First-principles data

With PBE0, we obtain for delafossite YCuO2 [R-3m] (+1% uniaxial strain along [0001], other dimensions held) a computed band-gap energy of 4.73 eV. When unstrained YCuO2 (phase not stated) is measured, the optical gap is 3.5 eV.
With DFT-PBEsol, we obtain for Ta2Zr3CN4 [Amm2] a computed band-gap energy of 0.00 eV.
With DFT-r2SCAN, we obtain for Sc5InN6 [P2/m, monoclinic] a computed band-gap energy of 0.91 eV.
Calculations on MnRu3 [Pmmm, orthorhombic] with DFT-PBEsol yield a computed band-gap energy of 0.00 eV.
Calculations on In3NPAs [Imm2, orthorhombic] (+6.75% shear strain between [010] and [001]) with DFT-PBEsol yield a computed band-gap energy of 0.00 eV.
With DFT-HSE06, we obtain for a sheet of GeS a computed band-gap energy of 2.43 eV.
With DFT-PBE, we obtain for Co2SeS [P-6m2, hexagonal] a computed band-gap energy of 0.00 eV.
Calculations on 4H diamond (C) [P63/mmc, hexagonal] (-0.8% uniaxial strain along [0001]) with GW (G0W0 from PBEsol) yield a computed band-gap energy of 5.72 eV. In the lab, unstrained C (diamond, Fd-3m) shows a band gap of 5.6 eV (300 K).